Computed values

crystal; symmetry; case; functional; highest phonon energy ħω_max [meV]
cubic Zn8TeSe7; F-43m, No. 216; free holes; PBEsol on HSE06 bands + spin-orbit coupling; 30
orthorhombic Sc3Se4; Cmmm, No. 65; -; r²SCAN; 37
B2 MgPr; -; -; r²SCAN; 26
spinel Mg2GeO4; -; conduction-band electrons; PBEsol on HSE06 bands; 100